First-principles data

DD-RSH-CAM predicts that an As dopant on a Ge site in cristobalite-like GeSe2 [I-42d, tetragonal] (remark: a charge may not be stable; this method missed its lab check on levels) has an emission FWHM at 300 K for hole capture in charge state 0 of 0.45 eV.
DD-RSH-CAM gives substitutional Al in C [Fd-3m, cubic] (remark: this method missed its lab check on levels) a photoluminescence linewidth at 300 K for recombination of a conduction-band electron with the defect in charge state 0 of 0.41 eV.
HSE06 predicts that a Ge dopant on a Ce site in ceria (CeO2) [Fm-3m, cubic] has a photoluminescence linewidth at 300 K for recombination of a conduction-band electron with the defect in charge state +3 of 0.78 eV.
DD-RSH-CAM gives Cu on Ba's site in tetragonal BaTiO3 [P4mm] (remark: the perfect host is probably unstable at 0 K; this method missed its lab check on levels) a photoluminescence linewidth at 300 K for recombination of a conduction-band electron with the defect in charge state +1 of 0.71 eV.
DD-RSH-CAM gives an Ir dopant on an In site in bixbyite In2O3 [Ia-3, cubic] (substitutional site 8a, coordination number 6 with O ligands, mean bond length at the site 2.18 Å) (remark: a lower state may be missing) a photoluminescence linewidth at 300 K for recombination of a conduction-band electron with the defect in charge state +2 of 0.62 eV.
DD-RSH-CAM predicts that F on O's site in cubic Y2O3 [Ia-3] (remark: a lower state may be missing; this method missed its lab check on levels) has an emission FWHM at 300 K for hole capture in charge state 0 of 0.72 eV.
HSE06 gives a W interstitial in sinoite (Si2ON2) (remark: a lower state may be missing; a charge may not be stable; this method missed its lab check on levels) a photoluminescence linewidth at 300 K for recombination of a conduction-band electron with the defect in charge state +1 of 0.73 eV.
HSE06 gives a C dopant on a B site in h-BN [P63/mmc, hexagonal] (remark: this method missed its lab check on levels) an emission FWHM at 300 K for hole capture in charge state 0 of 0.63 eV.
DD-RSH-CAM gives a Sc dopant on a Si site in 4H-SiC (substitutional site 2a, coordination number 4 with C ligands, mean bond length at the site 1.88 Å) (remark: a lower state may be missing; this method missed its lab check on levels) a photoluminescence linewidth at 300 K for recombination of a conduction-band electron with the defect in charge state 0 of 0.47 eV.
DD-RSH-CAM gives a Sb dopant on a Ga site in CuAu-ordered Ga0.5Al0.5As [P-4m2, tetragonal] (ordered alloy) a photoluminescence linewidth at 300 K for recombination of a conduction-band electron with the defect in charge state +2 of 0.27 eV.
DD-RSH-CAM predicts that a Ba dopant on an In site in ZnInGaO4 [R3m, rhombohedral] (remark: a lower state may be missing; this method missed its lab check on levels) has a photoluminescence linewidth at 300 K for recombination of a conduction-band electron with the defect in charge state 0 of 0.62 eV.
DD-RSH-CAM gives a Mo dopant on an Al site in ordered Ga0.125Al0.875N [Cm, monoclinic] (ordered compound, not a random alloy, Wyckoff site 4b, 4 × N at d_avg = 1.89 Å) a photoluminescence linewidth at 300 K for recombination of a conduction-band electron with the defect in charge state +2 of 0.65 eV.
DD-RSH-CAM predicts that W on Zn's site in zinc-blende ZnSe [F-43m] has a photoluminescence linewidth at 300 K for recombination of a conduction-band electron with the defect in charge state +2 of 0.35 eV.
HSE06 predicts that a Ni interstitial in zinc-blende AlAs (remark: a lower state may be missing; this method missed its lab check on levels) has a photoluminescence linewidth at 300 K for recombination of a conduction-band electron with the defect in charge state +1 of 0.34 eV.
DD-RSH-CAM gives an Al interstitial in Dy2O3 [Ia-3, cubic] (remark: a lower state may be missing; this method missed its lab check on levels) an emission FWHM at 300 K for hole capture in charge state +2 of 0.63 eV.
DD-RSH-CAM predicts that a Cl interstitial in monoclinic ZrO2 [P21/c, monoclinic] (remark: a lower state may be missing; a charge may not be stable; this method missed its lab check on levels) has a photoluminescence linewidth at 300 K for recombination of a conduction-band electron with the defect in charge state 0 of 0.77 eV.
DD-RSH-CAM predicts that a Ti dopant on an In site in zinc-blende InP (remark: this method missed its lab check on levels) has a photoluminescence linewidth at 300 K for recombination of a conduction-band electron with the defect in charge state +1 of 0.27 eV.
HSE06 gives a W dopant on an Al site in sapphire (Al2O3) an emission FWHM at 300 K for hole capture in charge state 0 of 0.77 eV.
HSE06 predicts that an O dopant on a P site in zinc-blende BP (remark: this method missed its lab check on levels) has a photoluminescence linewidth at 300 K for recombination of a conduction-band electron with the defect in charge state +1 of 0.25 eV.
HSE06 predicts that a Co interstitial in α-AlF3 [R-3c, rhombohedral] (remark: a lower state may be missing; this method missed its lab check on levels) has an emission FWHM at 300 K for hole capture in charge state +1 of 0.81 eV.
HSE06 gives a Na interstitial in alpha-CaF2 (remark: a lower state may be missing; the carriers may be the host's own; this method missed its lab check on levels) an emission FWHM at 300 K for hole capture in charge state 0 of 0.76 eV.
HSE06 predicts that B on Se's site in 2H-WSe2 [P63/mmc] has a photoluminescence linewidth at 300 K for recombination of a conduction-band electron with the defect in charge state 0 of 0.18 eV.
DD-RSH-CAM predicts that Ni on Ga's site in beta-Ga2O3 [C2/m] (on the 4i site with 6 O neighbours at a mean 2.00 Å) (remark: this method missed its lab check on levels) has a photoluminescence linewidth at 300 K for recombination of a conduction-band electron with the defect in charge state 0 of 0.68 eV.
HSE06 gives P on O's site in Cu2O [Pn-3m] (remark: not checked against measurements) a photoluminescence linewidth at 300 K for recombination of a conduction-band electron with the defect in charge state 0 of 0.24 eV.
DD-RSH-CAM gives Hf on Ga's site in zinc-blende GaP [F-43m] (remark: this method missed its lab check on levels) an emission FWHM at 300 K for hole capture in charge state 0 of 0.21 eV.
HSE06 predicts that a B interstitial in alpha-MoTe2 (remark: a lower state may be missing; a charge may not be stable; this method missed its lab check on levels) has a photoluminescence linewidth at 300 K for recombination of a conduction-band electron with the defect in charge state +1 of 0.26 eV.
DD-RSH-CAM gives an Al dopant on a Si site in α-Si3N4 (6c site, 4-fold coordinated by nitrogen, average site–N distance 1.73 Å) (remark: a lower state may be missing; this method missed its lab check on levels) a photoluminescence linewidth at 300 K for recombination of a conduction-band electron with the defect in charge state 0 of 0.73 eV.
DD-RSH-CAM gives Ti on Cd's site in zinc-blende CdS [F-43m] (remark: this method missed its lab check on levels) a photoluminescence linewidth at 300 K for recombination of a conduction-band electron with the defect in charge state +2 of 0.45 eV.
DD-RSH-CAM gives a B dopant on an O site in MgAl2O4 spinel an emission FWHM at 300 K for hole capture in charge state +2 of 0.98 eV.
HSE06 gives N on Si's site in diamond cubic Si [Fd-3m] (remark: this method missed its lab check on levels) a photoluminescence linewidth at 300 K for recombination of a conduction-band electron with the defect in charge state +1 of 0.29 eV.
DD-RSH-CAM predicts that an Er dopant on a Ti site in anatase (TiO2) (remark: this method missed its lab check on levels) has a photoluminescence linewidth at 300 K for recombination of a conduction-band electron with the defect in charge state 0 of 0.80 eV.
HSE06 gives a Ru interstitial in 2H-MoS2 [P63/mmc, hexagonal] (remark: a lower state may be missing; this method missed its lab check on levels) an emission FWHM at 300 K for hole capture in charge state -1 of 0.19 eV.